DFT results

According to SOGGA, LaAu2Zn3 (#191) (in the LaRh2Zn3 lattice) has an electronic DOS in a window of about ±0.2 eV centered on the Fermi energy of 0.514 states/eV per atom.
According to HISS+SOC, Au3AgCu2 (#123) (remark: doubtful: it relaxed to a cell whose proportions differ from the given one's by over 8%) has an electronic DOS in a window of about ±0.2 eV centered on the Fermi energy of 0.228 states/eV per atom.